First-principles data

compound & symmetry & system & method & remark & result \\
\hline
Hf₅MoFe₄ & P4/mmm & - & PBEsol & - & density of states within about 0.2 eV of the Fermi level 0.558 states/eV per atom; shear modulus (Hill average) 79.86 GPa; Young's modulus (Hill average) 209.3 GPa; elastic constant C11 318.2 GPa; elastic constant C12 129.3 GPa; elastic constant C13 107.2 GPa \\
Ca₁₂Ag₁₁PdAl₁₈ & Cm & - & SCAN+rVV10 & - & density of states within about 0.4 eV of the Fermi level 0.458 states/eV per atom \\
Co₃PtPd(112̄0) & R3m & film thickness 5.3 Å & r²SCAN & - & density of states within about 0.2 eV of the Fermi level 0.786 states/eV per atom; spin polarisation near the Fermi level -56.64 %; largest spin moment on one atom 2.191 μB \\
U₂Ir₂Sn & P4/mbm & - & PBEsol & - & density of states within about 0.4 eV of the Fermi level 2.130 states/eV per atom; spin polarisation near the Fermi level 44.61 %; largest spin moment on one atom 0.846 μB \\
MoRu₄Co & P6̄m2 & - & r2SCAN+rVV10 & doubtful: it includes the strain energy of another functional's geometry & formation energy 0.1 eV/atom \\
Au₃GaSn(010) & P2₁/m & film thickness 4.2 Å & HSE06 & - & density of states within about 0.2 eV of the Fermi level 0.317 states/eV per atom \\
CoAlSi & P2₁/m & Cu_Co, 1 out of 12 & SOGGA11 & doubtful: it includes the strain energy of another functional's geometry & substitution energy 1.4 eV \\
CdSnZnO3 & P21/m & (010) surface, 6.6 Å film & HSE06 & doubtful & calculated smallest direct gap 1.956 eV \\
MoRh₂Cu(100) & I4/mmm & film thickness 3.8 Å & PBEsol & - & work function 5.1 eV \\
Hf₃TiIn(001) & Cmcm & film thickness 8.7 Å & r2SCAN+SOC & - & work function 4.0 eV \\
RbVN₂ & Fd3̄m & As_N, 1 out of 16 & HSE06 & doubtful: the cell's symmetry or starting geometry may have kept it from a lower structure & substitution energy 1.9 eV \\
Mn₃Fe₄ & I4mm & - & PBEsol & doubtful & transverse speed of sound in a polycrystal 4.003 km/s; elastic Debye temperature 604.7 K \\